When the (11-20) surface of CdPb (space group R-3m) (10.1 Å film) is calculated with DFT (PBEsol), the density of states within about 0.2 eV of the Fermi energy is 0.529 states/eV per atom.

We ran DFT (PBEsol) on a (010) film of TiSi (about 8 Å thick) and found that its density of states within about 0.2 eV of the Fermi energy is 0.853 states/eV per atom.